Calculated properties

1. Ba2YbSbO6 [#225]: r²SCAN and PBEsol+U ion-clamped dielectric constant 4.43, ionic contribution to the dielectric constant 16.5, index of refraction (n) 2.11, linear birefringence 0.000, below-gap reflectance 0.127, electronic contribution to the polarizability 18.7 Å³ per formula unit